First-principles data

Al13As4Cr4 (F-43m, no. 216) / DFT-PBE / formation enthalpy: -0.1 eV per atom
V9Mn3B8 (P2/m) / DFT-PBE / volume: 10 Å^3/atom